Q: What does HSE06 give for the (F_O–La_Hf) defect complex in monoclinic hafnium dioxide in P2_1/c (charge -1, spin 1/2, on the O site with 3 Hf at a mean 2.08 Å, about C1 symmetry, nucleus: Hf with 7 O at 2.05 to 2.23 Å, 3.36 Å from the atom with the most spin) (remark: hardly checked against measurements for such a metal; this charge is never the stable one; the orbital term is left out, and may be large; the isotropic part lacks core polarization)?
A: The Hf-177 isotropic HFCC is 18.0 MHz and the ¹⁷⁷Hf anisotropic hyperfine parameter b (A∥ = a + 2b) is -0.90 MHz.